DFT results

low-density a-InGaZnO4 (ρ = 5.24 g/cm³), O atom (bonded to 2 In, 1 Ga and 1 Zn; 3.03 Å from the defect) at interstitial H (charge +1; as a hydroxyl; nearest metals Ga at 2.3 Å, Zn at 2.6 Å, Zn at 2.8 Å, Ga at 3.3 Å and In at 3.5 Å)
functional: LAK on r²SCAN geometries
remark: such values missed their lab check; a learned potential made the glass; the sign means little, as η is near 1
¹⁷O C_Q: 1.62 MHz